At the r2SCAN+rVV10 level, a vanadium adatom on aluminum (100) (remark: this method missed its lab check on metal adatoms) shows an E<sub>ad</sub>, free-atom reference (negative for exothermic adsorption) of -3.402 eV.